Formula & Space group & Method & ΔH$_f$ [eV atom⁻¹] \\
\hline
Ti$_3$Te$_2$ & #139 & vdW-DF3-opt2 & -0.55 \\
ordered LiTa$_{0.25}$Nb$_{0.75}$O$_3$ & #146 & r2SCAN+rVV10 & -2.87 \\
Bi6WO12 & R-3 & r2SCAN & -1.54 \\
LiCaAlF$_6$ (LiCAF) & - & r2SCAN & -3.87 \\